Fe3RhCo2 in Pmma, no. 51; DFT-PBE; longest Co–X distance (X = first-shell neighbor): 2.943 angstrom
W2MnFe in P4/mmm, no. 123; DFT-PBE; formation energy per atom: 0.14 eV per atom
KNbO3 in Amm2, no. 38; DFT-PBE; lattice parameter a: 3.983 angstrom; length of lattice vector b: 5.789 angstrom; c-axis length: 5.823 angstrom; density: 4.452 g/cm^3; average nearest-neighbor distance: 2.077 angstrom; shortest K nearest-neighbour distance: 2.762 angstrom [measured: a = 4.007 Å (perovskite, on the paper's own axes), density 4.59 g/cm³ (298 K)]
Mo, under an applied pressure of 8 GPa; DFT (LDA); N(E) within ~0.2 eV of E_F: 0.614 states/eV per atom; Fermi velocity averaged over the Fermi surface: 8.256 10⁵ m/s
Al4B4N7As in Pmm2, no. 25; r2SCAN+rVV10 (remark: doubtful); electron effective mass m*: 1.57 mₑ
Cr2CO in P-6m2; DFT-HSE06 (remark: doubtful); calculated band gap: 0.00 eV
perovskite CdSnO3; DFT-r2SCAN; atomic volume: 12.2 Å³ per atom
Ga2O3 in R3m, no. 160, lattice fixed to that of Al2O3; GW (G0W0 from PBE); calculated minimum direct band gap: 5.020 eV [measured: unstrained Ga2O3 (β, C2/m): smallest direct gap 4.9 eV (ARPES)]
SiPbN2F2 in Cmmm, at 2.5 GPa; DFT-PBE (remark: doubtful); N(E) within ~0.2 eV of E_F: 0.697 states/eV per atom
HfNb4C2N3 in R3m; SevenNet-0 (machine-learned potential); atomic volume: 11.4 Å³ per atom
Ca2SiO4 in P-3m1, no. 164; HSE06@PBE; calculated band gap: 5.98 eV
InGa2AlO6 in R3; PBEsol+D3(BJ); calculated minimum direct band gap: 2.833 eV